Simulation summary

| Formula | Symmetry | Functional | Result |
|---|---|---|---|
| CoRuF6 | R-3 | r²SCAN+U | mean Co Bader volume 9.0 Å³; mean Ru Bader volume 10.5 Å³; mean F Bader volume 13.4 Å³ |
| YRh2Ga2 | P4/nmm | r²SCAN | mean Y Bader volume 15.7 Å³; mean Rh Bader volume 21.6 Å³; mean Ga Bader volume 14.9 Å³ |
| Sr3Ni2Zn9 | Immm | r²SCAN | mean Sr Bader volume 19.4 Å³; mean Ni Bader volume 17.1 Å³; mean Zn Bader volume 19.9 Å³ |
| Mg8CoSn2 | C2/m | r²SCAN | mean Mg Bader volume 8.4 Å³; mean Co Bader volume 59.0 Å³; mean Sn Bader volume 54.1 Å³ |
| Sc2Pt4GaAl | Amm2 | r²SCAN | mean Sc Bader volume 10.1 Å³; mean Pt Bader volume 23.3 Å³; mean Ga Bader volume 12.5 Å³; mean Al Bader volume 5.9 Å³ |
| V3Mo2Ru | Cmmm | r²SCAN | mean V Bader volume 10.2 Å³; mean Mo Bader volume 17.3 Å³; mean Ru Bader volume 18.7 Å³ |
| Ca2TaMoO6 | P21/m | r²SCAN+U | mean Ca Bader volume 11.6 Å³; mean Ta Bader volume 9.0 Å³; mean Mo Bader volume 12.1 Å³; mean O Bader volume 13.1 Å³ |
| EuFe2Al8 | Pbam | r²SCAN | mean Eu Bader volume 19.5 Å³; mean Fe Bader volume 29.8 Å³; mean Al Bader volume 12.7 Å³ |
| Sc3Zr5 | Cmmm | r²SCAN | mean Sc Bader volume 14.7 Å³; mean Zr Bader volume 29.0 Å³ |
| clinopyroxene CaMgGe2O6 | - | r²SCAN | mean Ca Bader volume 11.2 Å³; mean Mg Bader volume 5.0 Å³; mean Ge Bader volume 8.0 Å³; mean O Bader volume 15.0 Å³ |
| Rb5ErMo4O16 | P2/c | r²SCAN | mean Rb Bader volume 25.6 Å³; mean Er Bader volume 13.1 Å³; mean Mo Bader volume 11.1 Å³; mean O Bader volume 17.9 Å³ |
| ScCr6GaGe5 | Pm | r²SCAN | mean Sc Bader volume 11.5 Å³; mean Cr Bader volume 12.1 Å³; mean Ga Bader volume 16.1 Å³; mean Ge Bader volume 19.7 Å³ |
| V2CrRu | P4/mmm | r²SCAN | mean V Bader volume 10.3 Å³; mean Cr Bader volume 13.2 Å³; mean Ru Bader volume 17.9 Å³ |
| BaAu10Bi | Pmmm | r²SCAN | mean Ba Bader volume 24.7 Å³; mean Au Bader volume 20.5 Å³; mean Bi Bader volume 27.6 Å³ |
| rubidium hexachloroantimonate(V) | C2/c | r²SCAN+rVV10 | mean Rb Bader volume 28.1 Å³; mean Sb Bader volume 12.2 Å³; mean Cl Bader volume 29.8 Å³ |
| Y2CrCoSi2C | Cm | r²SCAN | mean Y Bader volume 14.7 Å³; mean Cr Bader volume 12.2 Å³; mean Co Bader volume 14.2 Å³; mean Si Bader volume 20.6 Å³; mean C Bader volume 13.8 Å³ |
| K3LiU3S8 | R-3m | r²SCAN+rVV10 | mean K Bader volume 21.6 Å³; mean Li Bader volume 4.1 Å³; mean U Bader volume 19.7 Å³; mean S Bader volume 34.0 Å³ |
| ScNb5C3 | C2/m | r²SCAN | mean Sc Bader volume 10.1 Å³; mean Nb Bader volume 16.6 Å³; mean C Bader volume 12.5 Å³ |
| CaAuSn | Imm2 | r²SCAN | mean Ca Bader volume 14.2 Å³; mean Au Bader volume 30.1 Å³; mean Sn Bader volume 27.7 Å³ |
| Cs2TlVI6 | C2/m | r²SCAN+U+rVV10 | mean Cs Bader volume 43.1 Å³; mean Tl Bader volume 30.1 Å³; mean V Bader volume 11.7 Å³; mean I Bader volume 51.1 Å³ |
| KBaAsO4 | Pnma | r²SCAN | mean K Bader volume 19.5 Å³; mean Ba Bader volume 23.6 Å³; mean As Bader volume 7.7 Å³; mean O Bader volume 16.8 Å³ |
| NiRh4Zn | C2/m | r²SCAN | mean Ni Bader volume 10.8 Å³; mean Rh Bader volume 14.5 Å³; mean Zn Bader volume 10.3 Å³ |
| Nb2PdAl | P4/mmm | r²SCAN | mean Nb Bader volume 15.9 Å³; mean Pd Bader volume 21.8 Å³; mean Al Bader volume 11.6 Å³ |
| TiCoB | Pnma | r²SCAN | mean Ti Bader volume 8.8 Å³; mean Co Bader volume 11.7 Å³; mean B Bader volume 10.1 Å³ |
| SrLaZn2 | P4/mmm | r²SCAN | mean Sr Bader volume 22.1 Å³; mean La Bader volume 26.0 Å³; mean Zn Bader volume 31.7 Å³ |
| LiCePO | P4/nmm | r²SCAN | mean Li Bader volume 3.4 Å³; mean Ce Bader volume 17.3 Å³; mean P Bader volume 32.6 Å³; mean O Bader volume 11.3 Å³ |
| CsGa(SeO3)2 | C2/m | r²SCAN | mean Cs Bader volume 36.3 Å³; mean Ga Bader volume 7.1 Å³; mean Se Bader volume 15.8 Å³; mean O Bader volume 15.1 Å³ |
| CsSrMn2I8 | P-3 | r²SCAN+U+rVV10 | mean Cs Bader volume 44.4 Å³; mean Sr Bader volume 20.4 Å³; mean Mn Bader volume 16.0 Å³; mean I Bader volume 52.7 Å³ |
| Au5GaBi | P4/mmm | r²SCAN | mean Au Bader volume 20.6 Å³; mean Ga Bader volume 12.9 Å³; mean Bi Bader volume 25.9 Å³ |
| Zr2Ru5ZnSi2 | P4/mbm | r²SCAN | mean Zr Bader volume 13.1 Å³; mean Ru Bader volume 18.4 Å³; mean Zn Bader volume 12.2 Å³; mean Si Bader volume 9.6 Å³ |
| C10H7F3N2O2 | P21 | r²SCAN+rVV10 | mean C Bader volume 9.5 Å³; mean H Bader volume 6.2 Å³; mean O Bader volume 16.1 Å³; mean N Bader volume 13.7 Å³; mean F Bader volume 15.1 Å³ |
| Sr6CaMg2 | C2/m | r²SCAN | mean Sr Bader volume 41.7 Å³; mean Ca Bader volume 30.6 Å³; mean Mg Bader volume 68.4 Å³ |